At the r2SCAN+rVV10 level, KBaVS4 (space group P21/m) shows a field gradient Vzz (K) of 0.56 ×10²¹ V/m², a field gradient's asymmetry (K) of 0.68, a quadrupole coupling size (K) of 0.823 MHz, a highest NQR line (K) of 0.442 MHz, a field gradient Vzz (Ba) of -6.34 ×10²¹ V/m² and a field gradient's asymmetry (Ba) of 0.67.
At the r2SCAN level, Y4Se3S (space group Cmmm) shows a field gradient Vzz (S) of 0.15 ×10²¹ V/m², a field gradient's asymmetry (S) of 0.98, a quadrupole coupling size (S) of 0.247 MHz and a highest NQR line (S) of 0.142 MHz.
At the r2SCAN level, B2 Ru5 Sc2 Zr1 (space group P4/mbm) shows a field gradient Vzz (Sc) of 1.77 ×10²¹ V/m², a field gradient's asymmetry (Sc) of 0.44, a quadrupole coupling size (Sc) of 9.43 MHz, a highest NQR line (Sc) of 1.98 MHz, a field gradient Vzz (Zr) of -4.22 ×10²¹ V/m² and a field gradient's asymmetry (Zr) of 0.00.
At the r2SCAN level, Y5NiCu4 (space group P4/mmm) shows a field gradient Vzz (Ni) of 0.27 ×10²¹ V/m², a field gradient's asymmetry (Ni) of 0.00, a quadrupole coupling size (Ni) of 1.05 MHz and a highest NQR line (Ni) of 0.524 MHz.